First-principles data

CdCuO2 (P3m1, no. 156), +0.8% uniaxial strain parallel to [0001]; GGA-PBEsol; strain averaged over the two transverse directions: -0.355 %
ordered Sn0.25Si0.25Ge0.5 (R3m, no. 160), -1.2% uniaxial strain parallel to [0001]; GGA-PBEsol; strain averaged over the two transverse directions: 0.224 %
ordered Mg0.4Cd0.6Te (R3m, no. 160), +1% uniaxial strain parallel to [0001]; r²SCAN; strain averaged over the two transverse directions: -0.279 %
PdPtTe2 (P-3m1), +1.2% uniaxial strain along [1-100]; GGA-PBEsol; strain averaged over the two transverse directions: -0.499 %
ordered GaTe0.5Se0.5 (P-6m2, no. 187), -1.6% uniaxial strain parallel to [1-100]; PBE+D3(BJ); strain averaged over the two transverse directions: 0.367 %
Bi2RuFeO6 (R3, no. 146), -0.8% uniaxial strain parallel to [0001]; r²SCAN; strain averaged over the two transverse directions: 0.171 %
ordered Cd0.5Hg0.5S0.5Te0.5 (P3m1, no. 156), -1.2% uniaxial strain parallel to [0001]; GGA-PBEsol; strain averaged over the two transverse directions: 0.383 %
Sr2TiCoO6 (P4/mmm, no. 123), +4.5% uniaxial strain parallel to [001]; GGA-PBEsol; strain averaged over the two transverse directions: -1.087 %
wurtzite MgO (P63mc, no. 186), -0.8% uniaxial strain parallel to [1-100]; GGA-PBEsol; strain averaged over the two transverse directions: 0.357 %
GeSiO4 (P321), -1% uniaxial strain along [0001]; GGA-PBEsol; strain averaged over the two transverse directions: 0.397 %
CoPdSi4 (R-3m, no. 166), -3% uniaxial strain parallel to [0001]; r²SCAN; strain averaged over the two transverse directions: 1.187 %
YbReMnSb2 (P3m1), -1.5% uniaxial strain along [0001]; GGA-PBE; strain averaged over the two transverse directions: 0.711 %
ordered Mg0.25Zn0.75S0.5Se0.5 (P3m1, no. 156), -2.25% uniaxial strain parallel to [0001]; GGA-PBE; strain averaged over the two transverse directions: 0.600 %
ordered SnMoS3.5Se0.5 (P3m1, no. 156), +1% uniaxial strain parallel to [11-20]; PBE+D3(BJ); strain averaged over the two transverse directions: -0.241 %
Na2HfMoO6 (R3, no. 146), +0.5% uniaxial strain parallel to [1-100]; GGA-PBEsol; strain averaged over the two transverse directions: -0.129 %
La3Ti2N3O4 (I-4m2, no. 119), -1.5% uniaxial strain parallel to [001]; GGA-PBEsol; strain averaged over the two transverse directions: 0.465 %
ScTaPd6 (P4/mmm, no. 123), +4.5% uniaxial strain parallel to [001]; GGA-PBEsol; strain averaged over the two transverse directions: -1.279 %
Ga2InN3 (P-3m1, no. 164), +2% uniaxial strain parallel to [11-20]; GGA-PBE; strain averaged over the two transverse directions: -0.490 %
TiCrC2 (R-3m, no. 166), -3.6% uniaxial strain parallel to [0001]; GGA-PBEsol; strain averaged over the two transverse directions: 0.948 %
ordered CsBa1.5Sr1.5 (R3m, no. 160), -2% uniaxial strain parallel to [0001]; GGA-PBE; strain averaged over the two transverse directions: 0.179 %
ordered MgBr1.5I0.5 (P3m1, no. 156), -1.5% uniaxial strain parallel to [11-20]; PBE+D3(BJ); strain averaged over the two transverse directions: 0.361 %
KMo2AgC2 (P-6m2, no. 187), -1.5% uniaxial strain parallel to [0001]; GGA-PBE; strain averaged over the two transverse directions: 0.286 %
BaHfNi4Al6 (P6/mmm, no. 191), -1% uniaxial strain parallel to [1-100]; GGA-PBEsol; strain averaged over the two transverse directions: 0.338 %
ZrSi3O8 (P3, no. 143), -0.8% uniaxial strain parallel to [0001]; r²SCAN; strain averaged over the two transverse directions: 0.188 %
Bi5Sb3 (R3m), +1.6% uniaxial strain along [11-20]; r²SCAN; strain averaged over the two transverse directions: -0.618 %
Cu2InAlO4 (P-3m1), +2.4% uniaxial strain along [1-100]; GGA-PBE; strain averaged over the two transverse directions: -0.601 %
CuMgSe2 (R3m, no. 160), -2% uniaxial strain parallel to [0001]; GGA-PBEsol; strain averaged over the two transverse directions: 0.733 %
InGa3Se3S (P3m1), +1.5% uniaxial strain along [1-100]; PBE+D3(BJ); strain averaged over the two transverse directions: -0.373 %
CrWN2 (P-3m1, no. 164), -2% uniaxial strain parallel to [0001]; GGA-PBEsol (remark: doubtful); strain averaged over the two transverse directions: 0.554 %
BN (P-6m2, no. 187), +3% uniaxial strain parallel to [11-20]; rev-vdW-DF2; strain averaged over the two transverse directions: -0.336 %
ordered Cd0.875Zn0.125S0.5Te0.5 (R3m, no. 160), +3% uniaxial strain parallel to [0001]; GGA-PBEsol; strain averaged over the two transverse directions: -0.942 %
ordered Ge0.75Si0.25 (P-4m2, no. 115), +2% uniaxial strain parallel to [001]; GGA-PBE; strain averaged over the two transverse directions: -0.487 %